First-principles data

Formula & Method & Remark & Result \\
\hline
Ti adatom on a free-standing 1H-WS$_2$ monolayer containing a single top-layer S vacancy & RPBE on r2SCAN+rVV10 geometries & not checked against measurements & barrier to pass through the sheet from where it lands (from above) 4.86 eV; barrier to pass through the sheet from where it lands (from below) 2.46 eV \\
one Cu atom on free-standing monolayer 1H-MoSe2 with a vacancy of one Mo and three of its Se neighbours (cut from the upper face) & HSE06+rVV10 on r2SCAN+rVV10 geometries & not checked against measurements; leaving the opening costs more & barrier to pass through the sheet from where it lands (from above) 0.01 eV; barrier to pass through the sheet from where it lands (from below) 0.00 eV \\
single Ca atom on freestanding pristine monolayer TiS$_2$ in the 1T phase & HSE06+rVV10 on r2SCAN+rVV10 geometries & not checked against measurements & barrier to pass through the sheet from where it lands 4.22 eV \\
single Ti adatom on free-standing pristine monolayer 1H-MoS$_2$ under 2% biaxial tensile strain & RPBE on r2SCAN+rVV10 geometries & not checked against measurements; assumes that the spin changes freely & barrier to pass through the sheet from where it lands 1.16 eV \\
Mn adatom on a free-standing 1H-WS$_2$ monolayer containing a single top-layer S vacancy & HSE06+rVV10 on r2SCAN+rVV10 geometries & not checked against measurements; assumes that the spin changes freely & barrier to pass through the sheet from where it lands (from above) 6.33 eV; barrier to pass through the sheet from where it lands (from below) 4.40 eV \\
single Cr atom on freestanding 1H-phase MoS$_2$ monolayer with both S atoms removed from each of two neighbouring columns & HSE06+rVV10 on r2SCAN+rVV10 geometries & not checked against measurements; assumes that the spin changes freely & barrier to pass through the sheet from where it lands 2.43 eV \\
single Hf adatom on free-standing monolayer h-BN with an H-terminated six-atom ring vacancy (6 rim atoms, one H each) & rev-vdW-DF2 on r2SCAN+rVV10 geometries & not checked against measurements; a trap on the path costs more to leave; assumes that the spin changes freely & barrier to pass through the sheet from where it lands 0.38 eV \\
one Nb atom on free-standing monolayer h-BN with a V_B + 3 O complex (single B vacancy, 3 rim atoms replaced by O) & HSE06+rVV10 on r2SCAN+rVV10 geometries & not checked against measurements; a trap on the path costs more to leave; assumes that the spin changes freely & barrier to pass through the sheet from where it lands 1.48 eV \\
N/h-BN (one atom on a free-standing monolayer with a single B vacancy) & rev-vdW-DF2 on r2SCAN+rVV10 geometries & r2SCAN+rVV10 missed the one such barrier measured; only between two bound sites, not for getting free; leaving the opening costs more; changing places with one of the sheet's atoms may be far easier; partly strain, at r2SCAN+rVV10's lattice constant & barrier to pass through the sheet from where it lands 0.67 eV \\
isolated Ca atom on free-standing monolayer 1H-MoS$_2$ containing a tilt grain boundary of misorientation angle 21.8° made of 5- and 7-membered rings with S-S homoelemental bonds & HSE06+rVV10 on r2SCAN+rVV10 geometries & not checked against measurements & barrier to pass through the sheet from where it lands 2.70 eV \\
one Bi atom on free-standing monolayer 1H-MoTe2 with one Te vacancy in the upper face & HSE06+rVV10 on r2SCAN+rVV10 geometries & not checked against measurements & barrier to pass through the sheet from where it lands (from above) 5.80 eV; barrier to pass through the sheet from where it lands (from below) 2.37 eV \\
Bi adatom on free-standing 1L 1H-WS$_2$ with a V_W + 3V_S defect complex of adjacent sites, cut from the upper face & rev-vdW-DF2 on r2SCAN+rVV10 geometries & not checked against measurements & barrier to pass through the sheet from where it lands (from above) 1.73 eV; barrier to pass through the sheet from where it lands (from below) 1.66 eV \\
single Cd atom on freestanding pristine monolayer MoTe$_2$ in the 1H phase & RPBE on r2SCAN+rVV10 geometries & not checked against measurements; assumes that the spin changes freely & barrier to pass through the sheet from where it lands 3.01 eV \\
single Pb atom on freestanding monolayer 1H-WS$_2$ with one W and its six coordinating S atoms removed & r2SCAN+rVV10 & not checked against measurements; the empty opening is metastable; the atom falls into the opening, which then holds it; leaving the opening costs more & barrier to pass through the sheet from where it lands 0.00 eV \\
atomic hydrogen (one atom) on free-standing single-layer graphene with one V_C defect & HSE06-D3(BJ) on r2SCAN+rVV10 geometries & r2SCAN+rVV10 missed the one such barrier measured; only between two bound sites, not for getting free; leaving the opening costs more; partly strain, at r2SCAN+rVV10's lattice constant & barrier to pass through the sheet from where it lands 0.46 eV \\
Ru single atom + V_S(top) + V_S(bottom), nearest pair, in free-standing 1T-SnS$_2$ monolayer & rev-vdW-DF2 on r2SCAN+rVV10 geometries & not checked against measurements & barrier to pass through the sheet from where it lands 1.45 eV \\
one Pt atom on ideal, vacancy-free freestanding monolayer graphene & RPBE on r2SCAN+rVV10 geometries & not checked against measurements & barrier to pass through the sheet from where it lands 8.42 eV \\
one Sn atom on free-standing monolayer InSe with one Se vacancy in the upper face & RPBE on r2SCAN+rVV10 geometries & not checked against measurements; a trap on the path costs more to leave; assumes that the spin changes freely & barrier to pass through the sheet from where it lands (from above) 1.97 eV; barrier to pass through the sheet from where it lands (from below) 2.15 eV \\
single Pt atom on freestanding pristine monolayer HfS$_2$ in the 1T phase & HSE06+rVV10 on r2SCAN+rVV10 geometries & not checked against measurements; may not be converged & barrier to pass through the sheet from where it lands 2.51 eV \\
isolated Re atom on free-standing monolayer 1H-MoS$_2$ containing a tilt grain boundary of misorientation angle 21.8° made of 5- and 7-membered rings with Mo-Mo homoelemental bonds & RPBE on r2SCAN+rVV10 geometries & not checked against measurements; the saddle is unconfirmed; leaving the opening costs more & barrier to pass through the sheet from where it lands 0.76 eV \\
one Mg atom on ideal, vacancy-free freestanding monolayer graphene & rev-vdW-DF2 on r2SCAN+rVV10 geometries & not checked against measurements & barrier to pass through the sheet from where it lands 10.05 eV \\
Pb single atom + V_S(top) + V_S(bottom), nearest pair, in free-standing 1T-ZrS$_2$ monolayer & rev-vdW-DF2 on r2SCAN+rVV10 geometries & not checked against measurements; may not be converged; the empty opening is metastable; assumes that the spin changes freely & barrier to pass through the sheet from where it lands 1.14 eV \\
Bi adatom on porous free-standing graphene lacking one six-atom ring, with 6 in-plane O atoms taking the place of the rim atoms & rev-vdW-DF2 on r2SCAN+rVV10 geometries & not checked against measurements; the top is a crossing of two electronic states & barrier to pass through the sheet from where it lands 1.06 eV \\
single Li atom on freestanding monolayer 1H-MoS$_2$ with a V_Mo defect & RPBE on r2SCAN+rVV10 geometries & not checked against measurements; a trap on the path costs more to leave; leaving the opening costs more & barrier to pass through the sheet from where it lands 0.00 eV \\
single Re adatom on free-standing monolayer h-BN with an H-terminated six-atom ring vacancy (6 rim atoms, one H each) & HSE06+rVV10 on r2SCAN+rVV10 geometries & not checked against measurements; the path didn't fully converge; a trap on the path costs more to leave & barrier to pass through the sheet from where it lands 0.25 eV \\
one Mn atom on free-standing monolayer 1H-WSe2 with a vacancy of one W and three of its Se neighbours (cut from the upper face) & RPBE on r2SCAN+rVV10 geometries & not checked against measurements; leaving the opening costs more & barrier to pass through the sheet from where it lands (from above) 0.12 eV; barrier to pass through the sheet from where it lands (from below) 0.04 eV \\
Cs adatom on a free-standing 1H-NbS$_2$ monolayer containing a single top-layer S vacancy & RPBE on rev-vdW-DF2 geometries & not checked against measurements & barrier to pass through the sheet from where it lands (from above) 7.92 eV; barrier to pass through the sheet from where it lands (from below) 7.92 eV \\
one Pt atom on suspended single-layer 1H-TaS$_2$ with two vertically aligned S vacancies, one per face & RPBE on rev-vdW-DF2 geometries & not checked against measurements; leaving the opening costs more & barrier to pass through the sheet from where it lands 1.25 eV \\
one Ta atom on free-standing monolayer 1H-MoS2 with Nb in place of one Mo & rev-vdW-DF2 on r2SCAN+rVV10 geometries & not checked against measurements; a trap on the path costs more to leave; assumes that the spin changes freely & barrier to pass through the sheet from where it lands 1.40 eV \\
single Pd atom on freestanding graphene containing a C monovacancy at 2% biaxial tension & HSE06+rVV10 on r2SCAN+rVV10 geometries & not checked against measurements; leaving the opening costs more & barrier to pass through the sheet from where it lands 2.66 eV \\
single Pb atom on freestanding pristine monolayer MoS$_2$ in the 1H phase & r2SCAN+rVV10 & not checked against measurements; assumes that the spin changes freely & barrier to pass through the sheet from where it lands 7.11 eV \\
single Bi atom on freestanding pristine monolayer HfSe$_2$ in the 1T phase & RPBE on r2SCAN+rVV10 geometries & not checked against measurements; may not be converged; assumes that the spin changes freely & barrier to pass through the sheet from where it lands 2.79 eV \\